First-principles data

Within r2SCAN-D4//ωB97X-D3(BJ), dissociative ionization of gaseous Fe(CO)₄(PH₃) to Fe(CO)₃(PH₃)⁺ + CO + 2e⁻ by electron impact (remark: not checked against measurements; the double hybrid and the other functionals disagree; a ground state's spin is unsure) is found to have a thermochemical threshold energy at 0 K of 8.97 eV.
the 42° asymmetrical (5 1̄ 2)/(2 1̄ 1̄) grain boundary of RhSi (MnP structure) was studied in r²SCAN (remark: not checked against measurements; a lower structure may exist), where its grain boundary energy equals 1.16 J/m².
Within PBE0-D3(BJ)/SMD//B3LYP-D4 with no outer waters and a literature proton hydration energy, [SnF₂(H₂O)] = [SnF₂(OH)]⁻ + H⁺ in aqueous solution (remark: the same calculation in ωB97M-V/SMD missed its lab check; the method's mean absolute error on like measurements is 4.1 log units) is found to have a pKa at 25 °C of 6.6.
Ir(cyclo[C(CHCH3)CHCHCHCH])(cod) adsorbed on Al/Ir-terminated IrAl(110) (cod: 1,5-cyclooctadiene) was studied in RPBE//rev-vdW-DF2 (remark: the same calculation in rev-vdW-DF2 missed its lab check), where its formation energy (against Ir(s), CH4(g) and H2(g)) equals 18.60 eV.
Ni₂ZnGe [Fm3̄m] was studied in r2SCAN + Boltzmann transport with electron-phonon scattering (remark: this method missed its lab check on Hall coefficients for a constant mean free path), where its ordinary weak-field Hall coefficient at 295 K (negative if electron-like) equals 0.961 ×10⁻¹⁰ m³/C and its phonon-limited Hall mobility at 295 K equals 6.8 cm²/(V s).
the aqueous conversion of [Ta(C2H6O7P2)(OH)3(H2O)] (octahedral, singlet, ligand bound by 2 phosphoryl O, protonated at alcohol O and phosphoryl O ×2) to [Ta(C2H6O7P2)(OH)3(H2O)2] (octahedral, singlet, ligand bound by 1 phosphoryl O, protonated at alcohol O and phosphoryl O ×2) (balanced by liquid water; ligand, in any protonation state: 1-hydroxyethane-1,1-diphosphonate) was studied in LC-ωPBE-D3(BJ)/SMD//B3LYP-D4 with no outer waters (remark: not checked against measurements), where its standard Gibbs energy change at 25 °C equals 28.5 kJ/mol.
monoclinic (P21/c) ZrO2 with Y on 6.25% of the cation sites and Ta on 6.25% of the cation sites (stress-free, one quasi-random Zr28Y2Ta2O64 cell) was studied in r2SCAN+rVV10, where its effective coordination number of Y equals 6.8, its mean bond length of Y equals 2.253 Å, its effective coordination number of Zr equals 6.7, its mean bond length of Zr equals 2.142 Å, its effective coordination number of Ta equals 6.6 and its mean bond length of Ta equals 2.046 Å.
Within r2SCAN-D4//ωB97X-D3(BJ), the gas-phase dissociative electron attachment e⁻ + InMe(OEt) → In(OEt)⁻ + CH3 (remark: not checked against measurements) is found to have a thermochemical threshold energy at 0 K of 0.32 eV.
Ir(CO)(PH₃)⁻(g) → Ir(PH₃)⁻(g) + CO(g) was studied in ωB97M-V//ωB97X-D3(BJ) (remark: not checked against measurements; unsure, as CCSD(T) disagrees; includes a large, rough spin-orbit shift; a ground state's spin is unsure), where its dissociation energy at 0 K equals 2.65 eV.
1L WSSe (S-W-Se, S side down) on 1L MoSe₂ in the AbA BcB configuration (site letters run upward, cations lowercase and anions uppercase, layers constrained to equal in-plane lattice constants) was studied in rev-vdW-DF2 (remark: not checked against measurements; sensitive to the choice of valence shells), where its interlayer spacing between the facing atomic planes equals 3.066 Å.
Within transition-state theory on r2SCAN+rVV10, (2,4-dimethylpentadienyl)(ethylcyclopentadienyl)ruthenium adsorbed on amorphous HfO₂ surface with an OH density of 6.7 nm⁻² (1.19 nm² surface unit cell) (remark: not checked against measurements; one patch of a glass that a learned potential made) is found to have a Arrhenius activation energy of molecular desorption (250 °C) of 1.30 eV, a log10 of the prefactor of molecular desorption in s⁻¹ (250 °C) of 18.0, a log10 of the rate constant of molecular desorption in s⁻¹ (150 °C) of 2.5, a log10 of the rate constant of molecular desorption in s⁻¹ (250 °C) of 5.5, a log10 of the rate constant of molecular desorption in s⁻¹ (350 °C) of 7.5 and a log10 of the rate constant of molecular desorption in s⁻¹ (450 °C) of 8.9.
The reaction Al(HCOO)* + HCOOH(g) → Al(HCOO)2* + H* (on O) at a top Al atom (originally bonded to 3 O) on clean a-Al₂O₃ (surface unit cell of 1.11 nm²) was studied in rev-vdW-DF2//r2SCAN+rVV10 (remark: not checked against measurements; one patch of a glass that a learned potential made), where its reaction energy of the ligand's uptake equals -2.57 eV.
dissociative electron ionisation of an isolated NOI molecule into NI⁺, atomic oxygen and 2 outgoing electrons was studied in r2SCAN-D4//ωB97X-D3(BJ) (remark: not checked against measurements), where its thermochemical threshold energy at 0 K equals 15.47 eV.
The reaction O-[C3H9Si]* + Si2Cl6 → O-Si(SiCl3)Cl2* + [C3H9Si]Cl at a full inhibitor layer of (dimethylamino)trimethylsilane (bound by SiMe3(NMe2) + H* → SiC3H9* + C2H7N; 2.8 per nm²) on amorphous SiO₂ surface with an OH density of 4.1 nm⁻² (surface cell area 1.45 nm², p = 10 Pa) was studied in transition-state theory on r2SCAN+rVV10 (remark: not checked against measurements; an unconfirmed saddle; one patch of a glass that a learned potential made; the slab has a lower form; with estimated vibrations), where its Arrhenius activation energy of the reaction from the adsorbed state (400 °C) equals 2.11 eV, its log10 of the prefactor of the reaction from the adsorbed state in s⁻¹ (400 °C) equals 11.5, its log10 of the rate constant of the reaction from the adsorbed state in s⁻¹ (400 °C) equals -4.3, its log10 of the reverse rate constant in s⁻¹ (400 °C) equals -0.9 and its log10 of the reaction probability per collision (400 °C) equals -18.5.
an extra In atom in amorphous SiOₓ with x = 1.5 (Fermi level at mid-gap) was studied in r2SCAN+rVV10 on r2SCAN geometries (remark: not checked against measurements; the glass is a bond-switching model), where its most stable charge state equals 1 e.
Within ωB97M(2)//PBE0-D3(BJ), the gas-phase reaction SnMe3Et → SnHMe3 + C2H4 (remark: not checked against measurements) is found to have an activation enthalpy at 298 K (one step) of 336.3 kJ/mol.
Within r²SCAN, N in an interstitial position neighboring O in an interstitial position (Nᵢ–Oᵢ) in 4H-SiC (most favourable atomic arrangement for each defect charge) (remark: not checked against measurements) is found to have a relaxation volume (charge +1, Fermi level at the valence band top) of 17.9 Å³, a relaxation volume (charge +1, Fermi level at the conduction band bottom) of 18.3 Å³, a slope of the formation energy with tensile biaxial strain in the (001) plane (charge +1, Fermi level at the valence band top) of -278 meV/%, a slope of the formation energy with tensile strain under uniaxial stress along [100] (charge +1, Fermi level at the valence band top, minimum over orientations) of -157 meV/% and a slope of the formation energy with tensile strain under uniaxial stress along [100] (charge +1, Fermi level at the valence band top, maximum over orientations) of -23 meV/%.
the gas-phase dissociative ionization e⁻ + HiPr-fmd → CH3CHNCHNHCH(CH3)2⁺ + CH3 + 2 e⁻ (parent molecule: N,N'-diisopropylformamidine) was studied in r2SCAN-D4//ωB97X-D3(BJ), where its thermochemical threshold energy at 0 K equals 8.47 eV.
CH₃CH(CH₃)NCHCHNC(CH₂)CH₃(ads) on CoAl(110) with Al/Co termination was studied in optB88-vdW//rev-vdW-DF2 (remark: the same calculation in rev-vdW-DF2 missed its lab check), where its adsorption energy (negative if bound) equals -3.77 eV and its formation energy (against CH4(g), NH3(g) and H2(g)) equals 5.71 eV.
Substitutional C on the N site neighboring an O monovacancy (CN–VO) in sinoite (Si₂N₂O) (charge 0, spin 1/2, about C1 symmetry, nucleus: Si with 3 N at 1.74 to 1.76 Å, 3.9 Å from the atom with the most spin) was studied in PBEsol on HSE06 geometries, where its net spin on the atom (in its Voronoi cell) equals 0.025 electrons.
Within rev-vdW-DF2, gaseous GaC4Cl2H10N, the monomer of Ga2(NHtBu)2Cl4 (from the crystal with space group P21/c, 2 formula units per primitive cell) is found to have a dipole moment of 3.32 D and a lowest harmonic wavenumber of 23 cm-1.
the formation of CoH(SiH₃)Cl₂ from CoCl₂ and SiH₄ by gas-phase oxidative addition was studied in transition-state theory with Eckart tunneling on CCSD(T)//ωB97X-D3(BJ) (remark: the same calculation in ωB97M-V missed its lab check on rates; a large T1 diagnostic; a lower saddle may exist; part of the path wasn't followed, so the barrier may be higher; needs a change of spin, so may be far slower; may be far slower at low pressure; a path in another spin may be far faster; its basis overbinds saddles with such heavy atoms, so the barrier is probably too low), where its log10 of the rate constant in cm³ molecule⁻¹ s⁻¹ (100 °C, sextet path, high-pressure limit) equals -62.5, its log10 of the rate constant in cm³ molecule⁻¹ s⁻¹ (200 °C, sextet path, high-pressure limit) equals -51.6, its log10 of the rate constant in cm³ molecule⁻¹ s⁻¹ (300 °C, sextet path, high-pressure limit) equals -44.5 and its log10 of the rate constant in cm³ molecule⁻¹ s⁻¹ (400 °C, sextet path, high-pressure limit) equals -39.5.
Within HSE06 on r2SCAN geometries, an In atom (bonded to 5 O at 2.05 to 2.33 Å) in a-InGaZnO₄ obtained at a quenching rate of 3 K ps⁻¹ (melt-quench model no. 2, without defects) (remark: such values missed their lab check, which had only other elements; a learned potential made the glass) is found to have a quadrupole coupling C_Q of ¹¹⁵In of -191 MHz.
N on Al's site in wurtzite AlN [P63mc] (charge +2, atom: N with 4 N at 1.57 to 1.58 Å, part of the defect) was studied in HSE06 ΔSCF on r2SCAN geometries (remark: such values missed their lab check), where its core-level N 1s binding-energy shift (relative to the perfect crystal) equals 8.77 eV.
Within ωB97M-V//ωB97X-D3(BJ), the gas-phase ion-pair formation e⁻ + HfF(NMe2) → Hf(NMe2)⁺ + F⁻ + e⁻ (remark: not checked against measurements) is found to have a thermochemical threshold energy at 0 K of 9.38 eV.
LaIrGe [I4₁md] (r2SCAN lattice parameters and atomic positions) was studied in r2SCAN + Boltzmann transport with a constant relaxation time (remark: this method missed its lab check on Hall coefficients for a constant mean free path), where its ordinary weak-field Hall coefficient at 295 K (negative if electron-like) (field along a) equals 5.77 ×10⁻¹⁰ m³/C, its ordinary weak-field Hall coefficient at 295 K (negative if electron-like) (field along c) equals -2.29 ×10⁻¹⁰ m³/C and its ordinary weak-field Hall coefficient at 295 K (negative if electron-like) (averaged over directions) equals 3.08 ×10⁻¹⁰ m³/C.
Within PBE0-D3(BJ), the gas-phase reaction Zn(NEtMe)2 + H2O → Zn(NEtMe)(OH) + HNEtMe (remark: not checked against measurements; the saddle lies below the separated products; the reactants first form a complex; the barrier from the reactants' complex may be much higher) is found to have an activation enthalpy at 298 K (one step, from separated reactants) of -32.4 kJ/mol and an activation entropy at 298 K and 1 bar (one step, from separated reactants) of -157 J/(mol K).
Substitutional Ti on the Ga site (TiGa) in zinc blende GaAs [F4̄3m] (most favourable atomic arrangement for each defect charge) was studied in r²SCAN, where its isotropic principal value of the elastic dipole (positive if it expands the crystal) (charge -1, Fermi level at the valence band top) equals 3.2 eV.
Within r2SCAN+rVV10//rev-vdW-DF2, CH₃C(CH₃)NH/Mo(111) (remark: the same calculation in rev-vdW-DF2 missed its lab check) is found to have an adsorption energy (negative if bound) of -2.34 eV and a formation energy (against CH4(g), NH3(g) and H2(g)) of 1.19 eV.
one Ir atom on free-standing graphene with a hexavacancy (one ring removed) (where the adatom comes to rest) was studied in r2SCAN+rVV10 (remark: this method missed its lab check), where its distance from the sheet's mid-plane equals 0.00 Å.
Within r2SCAN+rVV10, the etch step (*O)2(*SiH)SiH + H2O2(g) → (*O)2SiH(OH) + *SiH(OH) (H2O2 breaking the Si-Si dimer bond; O inserted in two of its back bonds) on (2×1) Si(100) with H on every dimer atom, one each (surface unit cell of 1.18 nm²) is found to have a zero-point correction to the adsorption energy before reaction of 0.05 eV and a zero-point correction to the reaction energy (from the separated reactants to the product) of 0.07 eV.
The reaction SiH2CH3* + H* → SiH2* + CH4(g) (elimination from an adsorbed fragment; the group's CH3 leaves with the other site's H) at neighbouring atoms of two dimers in one row (Ge-SiH2CH3 and Ge-H) on otherwise H-terminated Si(001)-(2×1) (surface cell area 2.36 nm²) was studied in r2SCAN+rVV10, where its C-H distance at the transition state (a bond that the reaction forms) equals 1.22 Å, its Si-C distance at the transition state (a bond that the reaction breaks) equals 2.12 Å, its Ge-H distance at the transition state (a bond that the reaction breaks) equals 2.19 Å and its lower bound on the transition state's imaginary frequency equals 370 cm-1.